Calculated properties

Formula; Space group; Functional; Result
monoclinic C11H10Br2N4; #15; r²SCAN+rVV10; "effective mass of holes in the b direction 5.6 m₀; valence-band hole effective mass at an angle of 4° to c 17 m₀"
Ca5Y3Mn3Ti5O24; P1; r²SCAN+U; "mh* along [110] 0.58 m₀; hole effective mass at 2° from [1−10] 4.1 m₀; m*h,∥c 27 m₀"